Ir4Ru (space group I4/m) by SCAN+rVV10 => atomic volume 13 Å³/atom
CdO (space group Fm-3m), -0.8% uniaxial strain along [001] by PBEsol => lowest ω_opt(Γ) (< 0 if imaginary) 244.4 cm^-1
ordered In0.5Ga1.5NAs (space group P3m1) by LAK => calculated energy gap 0.0 eV
ordered Mg0.75Zn0.25Se0.25Te0.75 (space group Cm), +1.5% biaxial strain in the (100) plane, other dimensions held by TASK => calculated direct band gap 3.245 eV
YZnSn2 (space group P4/nmm) by MACE-MPA-0 (machine-learned potential) => atomic volume 24 Å³/atom
MgAl2Se3S (space group Cm) by LDA => atomic volume 23 Å³/atom
SbSO (space group I4/mmm), +2% uniaxial strain along [110] by HSE06 (remark: without LO-TO splitting) => maximum zone-center phonon frequency (no LO-TO splitting) 539 cm^-1
Mg3S2Se (space group R3m) by r2SCAN => lattice parameter a 4.082 Å, lattice constant c 29.75 Å, crystal density 2.507 g/cm³, mean nearest-neighbor separation 2.470 Å
gallium sesquitelluride (space group C2/m) by revM06 => calculated energy gap 2.2 eV [measured: Ga2Te3 (F-43m): band gap 1.1 eV (298 K)]
MgAuSb (space group F-43m) by PET-OMat-S (machine-learned potential) => speed of sound (longitudinal, polycrystalline) 3.212 km s⁻¹, polycrystalline transverse sound velocity 1.426 km s⁻¹, θD from elastic constants 168.1 K
K4OBrI (space group I4mm) by HSE06 => calculated direct band gap 2.339 eV
B2 ruthenium monoaluminide by LDA (remark: without LO-TO splitting) => maximum zone-center phonon frequency (no LO-TO splitting) 326 cm^-1
Mg2TaN3 (space group Cmc21) by r2SCAN => lowest ω_opt(Γ) (< 0 if imaginary) 135.7 cm^-1, lattice thermal conductivity at room temperature, averaged over x, y and z 33.66 W/(m K), isotropic average of the lattice thermal conductivity tensor at room temperature in the absence of isotopic disorder 34.48 W/(m K)
Cr4PtGaS8 (space group F-43m) by PBEsol => lowest ω_opt(Γ) (< 0 if imaginary) 84.46 cm^-1
ordered Sc3Au2Al0.5In0.5 (space group I4/mmm) by PBEsol => lowest ω_opt(Γ) (< 0 if imaginary) 17.78 cm^-1
RbLiTiF6 (space group P312) by HSE06 => calculated direct band gap 7.297 eV
In4Se3S (space group R3m) by rVV10 (remark: doubtful: the gap is so narrow that the bands may be crossed or inverted) => calculated energy gap 0.1 eV
InGa2AlP4 (space group I-4) by r2SCAN => ε∞ (isotropic average) 8.898, zero-frequency electronic refractive index (directional average) 2.983
Ag2MnInO4 (space group C2/m) by PBEsol => density of states N(E) averaged over approximately EF ± 0.4 eV 0.156 states/eV per atom, highest zone-center phonon frequency of the computed cell 617.9 cm^-1, highest spin moment of any atom 3.222 μ_B
triiron aluminide (space group Fm-3m) by MEAM (force field) (remark: without LO-TO splitting) => maximum zone-center phonon frequency (no LO-TO splitting) 339 cm^-1
Ti3Pt4 (space group I4/mmm), +1.6% uniaxial strain along [100] by HSE06 => lowest ω_opt(Γ) (< 0 if imaginary) 64.32 cm^-1
InAlS3 (space group C2/m) by r2SCAN+rVV10 => atomic volume 23 Å³/atom
ZnNbF6 (space group P312), +0.8% biaxial strain in the (0001) plane by PET-OMAD-S (machine-learned potential) (remark: without LO-TO splitting) => maximum zone-center phonon frequency (no LO-TO splitting) 596 cm^-1
CaSnSe2 (space group P4/mmm) by rVV10 (remark: doubtful) => alloy formation enthalpy from the Fm-3m parent compounds SnSe and CaSe 2.368 meV atom⁻¹